Calculated properties

Calculations on Cu₃YBa₄O₉ [Pm3̄n] with r2SCAN yield a magnetization M of 0.00 μ_B/atom.